r²SCAN run on Nb7Ir6 [R-3m] finished: plasma frequency = 2.86 eV, rms band velocity at the Fermi level = 2.51 ×10⁵ m/s, resistivity–mean free path product (ρλ) = 16.1 ×10⁻¹⁶ Ω m², lowest Drude plasma frequency = 2.73 eV, largest principal plasma frequency = 2.93 eV, ρλ product along the best axis = 15.3 ×10⁻¹⁶ Ω m²
r²SCAN run on Pd5SbSe [P4/mmm, no. 123] finished: plasma frequency = 4.40 eV, rms band velocity at the Fermi level = 4.32 ×10⁵ m/s, resistivity–mean free path product (ρλ) = 12.1 ×10⁻¹⁶ Ω m², lowest Drude plasma frequency = 4.00 eV, largest principal plasma frequency = 4.59 eV, ρλ product along the best axis = 10.8 ×10⁻¹⁶ Ω m²
r²SCAN run on Nb2Ti3Si4 [P21/c, no. 14] finished: plasma frequency = 1.87 eV, rms band velocity at the Fermi level = 3.14 ×10⁵ m/s, resistivity–mean free path product (ρλ) = 47.1 ×10⁻¹⁶ Ω m², lowest Drude plasma frequency = 1.77 eV, largest principal plasma frequency = 1.98 eV, ρλ product along the best axis = 42.2 ×10⁻¹⁶ Ω m²
r²SCAN run on AuCu4Y [F-43m, no. 216] finished: plasma frequency = 3.59 eV, rms band velocity at the Fermi level = 3.50 ×10⁵ m/s, resistivity–mean free path product (ρλ) = 16.0 ×10⁻¹⁶ Ω m²